ordered Sc0.5Al0.5N (#141) / MACE-MPA-0 (machine-learned potential) / atomic volume: 10.0 Å³/atom
NbBa2ScO6 (#123) / DFT-PBE / formation energy from the elements: -3.07 eV atom⁻¹
KNaCr2Se4 (C2/m), spins alternating (010) planes / optB86b-vdW+U / largest local spin magnetic moment μ_spin: 3.255 μB
ordered ZrNiGe0.5Si1.5 (#6), in the Ti2Ni2GeSi3 lattice / DFT-PBE / DOS near EF (about ±0.2 eV): 0.544 states/eV per atom
NiCoIrMo (#47), in the NbIrCoNi lattice / DFT-PBE / net magnetic moment μ: 0.12 μB per atom
AlInO3 (#12) / HSE06@PBE / calculated Eg: 4.27 eV
ordered Ca0.5Sr0.5SnO3 (#123) / HSE06@PBE / calculated minimum direct energy gap: 4.234 eV
Ge2ScSb3Se8 (#21) / DFT-PBEsol / atomic volume: 24.7 Å³/atom